Calculated properties

Crystal  Space group  Case  Functional  Difference in optical absorption threshold between polarizations [eV]  Optical absorption coefficient α at 589 nm [per μm]  Theoretical maximum solar cell efficiency for a film 500 nm thick [%]  ion-clamped dielectric constant within the independent-particle approximation (IPA)
HgZn3Te4  Pmn21  gap: HSE06, wavelength: 589, thickness: 500  r2SCAN with independent particles and HSE06's gap  0.14  3.92  26.7  8.03